First-principles data

When PtBa$_4$ (#10) is calculated with r2SCAN+rVV10, the field gradient Vzz (Pt) is -9.40 ×10²¹ V/m² and the field gradient's asymmetry (Pt) is 0.07.